Simulation summary

When MoSi$_2$ (C11b), (114)[1$\bar{1}$0] symmetric tilt GB, S on Si site (1 solute atom per 0.81 nm²) is calculated with RPBE (remark: not checked against measurements), the segregation energy from a substitutional site in bulk MoSi2 (negative if bound) (most stable site) is -1.15 eV.